Simulation summary

Formula  Symmetry  Functional  Formation energy from the elements [eV atom⁻¹]
TaRh  Pm-3m  DFT (LDA)  -0.23